We ran GGA-PBEsol on cubic LaPdCdCu in F-43m, no. 216 and found that its theoretical band gap is 0.0 eV.